amorphous mixed oxide of indium, gallium and zinc in the atomic proportions 2:1:2, O atom (bonded to 1 In and 3 Zn; 2.78 Å from the defect) at interstitial H (charge -1; as H on metal; nearest metals Zn at 1.7 Å, Zn at 1.7 Å, In at 2.7 Å, In at 3.2 Å and Zn at 3.4 Å) by r2SCAN (remark: such values missed their lab check; a learned potential made the glass; usually not the lowest form at this charge; the sign means little, as η is near 1) → C_Q(¹⁷O) 2.35 MHz, EFG asymmetry parameter η 0.97
ferroelectric LiNbO3, Li-site Hf, μ_i = μ_i(pure element) for every species by HSE06 (remark: a hybrid suits this metal reservoir poorly; not checked against measurements) → formation energy ΔE_f with the Fermi level at the center of the bandgap -5.46 eV, lowest-formation-energy charge state at midgap 3 e, E_f(q = +3, E_F = E_VBM) -13.30 eV, E_f(q = +2, E_F = E_VBM) -8.98 eV
Sr5Sn3 [I4/mcm], r2SCAN structure by r2SCAN + Boltzmann transport with a constant mean free path (remark: not checked against measurements; the structure isn't fully relaxed; its Fermi surface is small, so slight doping could change this greatly) → [ρ(B) − ρ(0)]/ρ(0) (orbital, B ⊥ J, mean of three axes, Bλ = 100 T nm) 4.0 %, [ρ(B) − ρ(0)]/ρ(0) (orbital, B ⊥ J, mean of three axes, Bλ = 1000 T nm) 140 %, longitudinal orbital MR (three-axis average, field × mean free path = 100 T nm) 0.52 %, longitudinal orbital MR (three-axis average, field × mean free path = 1000 T nm) 4.7 %
gaseous SrCp⁺, singlet, cation of: (cyclopentadienyl)strontium by ωB97X-D3(BJ) → zero-point energy E_ZP 2.288 eV
monoclinic HfZrO4 [Pc, monoclinic], O-site vacancy neighboring a Hf-site vacancy, polar orthorhombic polymorph, (001) planes occupied alternately by hafnium and zirconium, defect of net charge -2 at the oxygen position 2.04 to 2.13 Å from 2 Hf and 2.17 Å from 1 Zr by r2SCAN → Bader partial charge q on one zirconium atom lying 3.0 Å from the defect center 2.63 e, Bader partial charge q on one hafnium atom lying 3.1 Å from the defect center 2.60 e, average net Bader charge of 2 oxygen atoms at a distance of 3.1 Å from the defect centre -1.30 e, Bader partial charge q on one oxygen atom lying 3.2 Å from the defect center -1.37 e, O Bader charge averaged over 2 atoms of the type with the lower signed value among 2 types 3.4 Å from the defect center -1.35 e, partial charge q from Bader analysis of one O atom 3.4 Å away from the defect center, the higher in signed value of 2 types there -1.27 e
the gas-phase oxidative addition RhCp + CH4 → RhH(CH3)Cp by transition-state theory with Eckart tunneling on PBE0-D3(BJ)//ωB97X-D3(BJ) (remark: the same calculation in ωB97M-V missed its lab check on rates; needs a change of spin, so may be far slower; may be far slower at low pressure) → log10 of the HPL rate coefficient (cm³ molecule⁻¹ s⁻¹) on the singlet PES at 100 °C -13.6, log10 of the HPL rate coefficient (cm³ molecule⁻¹ s⁻¹) on the singlet PES at 200 °C -13.4, log10 of the HPL rate coefficient (cm³ molecule⁻¹ s⁻¹) on the singlet PES at 300 °C -13.2, log10 of the HPL rate coefficient (cm³ molecule⁻¹ s⁻¹) on the singlet PES at 400 °C -13.0
gaseous YBr, name: yttrium monobromide by B2GP-PLYP-D3(BJ)//ωB97X-D3(BJ) (remark: not checked against measurements; spin-contaminated) → vertical first electron affinity 0.43 eV
K [Im-3m], r2SCAN structure by HSE06 → ⟨v_F⟩ 9.05 ×10⁵ m/s
F⁻-induced Ge-Ge bond breaking in GeH(GeH3)(OH)-GeH3 (a germanium cluster model) in water, 3 additional explicit water molecules, 1 M etchant, direct pathway without adduct formation by ωB97M-V/C-PCM//B3LYP-D4 (remark: this method missed its lab check; the change with temperature is unreliable; ωB97M-V's barriers for Ge and SiGe are far above those from measured etch rates) → log10 of the per-bond transition state theory rate in s⁻¹ at 80 °C in 1 M etchant -5.6
wurtzite AlN with 16.7% Yb on the cation sublattice, zero pressure, single Al40Yb8N48 SQS realization, uniform (no nucleation or domain walls) switching through the layered hexagonal structure by LDA (remark: the same calculation in r2SCAN+rVV10 missed its lab check; real films switch at far lower fields) → intrinsic switching field from the maximum slope of the energy path, forward 21.9 MV/cm, ideal coercive field from the steepest point of the switching energy profile, backward 21.8 MV/cm
Nb grown pseudomorphically on the clean TiN(100) surface by PBEsol (remark: the same calculation in r2SCAN+rVV10 missed its lab check on wetting) → per-atom energy of deposited monolayer 1 relative to the unstrained bulk metal (negative if the film wets the substrate) 0.73 eV, energy per atom to add ML 2, referenced to strain-free bulk metal 0.21 eV, energy per atom to add ML 3, referenced to strain-free bulk metal 0.21 eV, change in surface energy on adding the first monolayer, relative to the bulk metal 1.30 J/m²
a single Pt adatom on bare TiN(100) by transition-state theory on r2SCAN+rVV10 (remark: this method missed its lab check on barriers; the program warned about an electronic state) → hopping rate per path in the easiest direction at 25 °C 2.1e+10 s⁻¹, hopping rate per path in the easiest direction at 100 °C 4.7e+10 s⁻¹
gas-phase reaction ScCp2(SiMe3) → ScCp2 + SiMe3 by ωB97M(2)//PBE0-D3(BJ) (remark: not checked against measurements) → bond dissociation energy at 298 K (as an enthalpy) 231.9 kJ mol⁻¹
wurtzite GaN with Zn on 2.08% of the cation sites and O on 2.08% of the anion sites, stress-free, one quasi-random Ga47ZnN47O cell, uniform polarization reversal through the layered hexagonal structure by r2SCAN+rVV10 → volume per cation site at the transition state 22.23 Å^3, transition-state c/a ratio 1.426, computed bandgap (at the transition state) 1.87 eV
RuAl [Pm-3m], off-center B on Ru's site by LAK + defect scattering theory (remark: not checked against measurements) → Δρ_0/c in the dilute limit 9.82 μΩ cm per at.%
gaseous SnOI⁻, singlet, anion of: iodooxotin by ωB97X-D3(BJ) → zero-point energy E_ZP 0.068 eV
amorphous SiO2 with 4.1 OH/nm², band of the torsion of OH bonded to Si (mixed with the symmetric N-C stretch of CH3 bonded to N; the higher in wavenumber of 2 such; one mode per cell) at the reacting site after the step O-H* + SiMe2(NMe2)2 → O-SiMe(NMe2)2* + CH4, lateral cell size 1.5 nm² by r2SCAN+rVV10 (remark: one small patch, and a learned potential made the glass; the product may have lower forms) → participation of the named motion in the band 59 %
F⁺ fragment ion production via e⁻ + PHF2 → PHF + F⁺ + 2e⁻ in the gas phase by PBE0-D3(BJ)//ωB97X-D3(BJ) (remark: not checked against measurements) → minimum energy thermochemically required for the reaction at 0 K 22.45 eV
orthorhombic Pca21 ZrO2 in which Ge occupies 12.5% of the cation sites as a cluster of neighbouring dopants, mechanically free, Zr28Ge4O64 cell, monodomain, long axis as 1, polarization as 3, sign of P taken from the fluorite reference by LDA (remark: not checked against measurements) → elastic tensor component C44 82 GPa, elastic tensor component C55 54 GPa, elastic tensor component C66 106 GPa
polar orthorhombic (Pca21) ZrO2 with Ga on 6.25% of the cation sites, Sc on 6.25% of the cation sites and compensating vacancies on 3.12% of the O sites, stress-free, one quasi-random Zr28Ga2Sc2O62 cell, uniform polarization reversal through the tetragonal structure by HSE06 on r2SCAN+rVV10 geometries (remark: not checked against measurements; the polar phase is strongly distorted; the tetragonal structure is distorted; the reversed state isn't stable) → kinetic barrier to reach the tetragonal polymorph 2.5 meV per formula unit
amorphous Al2O3 with 7.2 OH/nm², reaction [CH3S]* + MoCl5 → Cl* + [CH3S]MoCl4 at a full inhibitor layer of methanethiol (bound by MeSH + OH* → CH3S* + H2O; 4.5 per nm²), less one molecule per cell,, lateral cell area: 1.11 nm² by rev-vdW-DF2//r2SCAN+rVV10 (remark: not checked against measurements; an unconfirmed saddle; one patch of a glass that a learned potential made; the slab has a lower form) → apparent activation energy relative to the separated reactants -1.17 eV, activation barrier from the adsorbed state 0.35 eV
pristine W(110), NH3 adsorbed on a full inhibitor layer of aniline (bound by aniline → C6H6N* + ½ H2; 2.0 per nm²), surface cell area 1.48 nm², p = 10 Pa by transition-state theory on optB88-vdW//r2SCAN+rVV10 (remark: r2SCAN+rVV10 missed its lab check on layers' densities and losses; the reference surface relaxed to a lower form) → log10 of the equilibrium fractional coverage by the intact molecule at 250 °C, ignoring reactions -6.2
gas-phase reaction SiH3Br → SiH3 + Br by a collision-limit estimate on ωB97M(2)//PBE0-D3(BJ) (remark: not checked against measurements) → log₁₀ of the upper-bound high-pressure-limit rate coefficient in s⁻¹ at 200 °C -26.0, log₁₀ of the upper-bound high-pressure-limit rate coefficient in s⁻¹ at 300 °C -18.5, log₁₀ of the upper-bound high-pressure-limit rate coefficient in s⁻¹ at 400 °C -13.3
amorphous-phase TiO2, reaction Ti-O + H2 → Ti-H + H-O of one molecule with one Ti-O bond, a single 1.82 Å bond, picked for its low product energy, between the attacked Ti (bound to 5 O) and the leaving O (bound to 2 Ti, bond angle 146°) by r2SCAN+rVV10 (remark: not checked against measurements; a learned potential made the glass; other bonds change too; the search is unsure in glasses with a metal) → insertion energy of the intact molecule from the gas phase to a site beside the bond in the empty glass 0.69 eV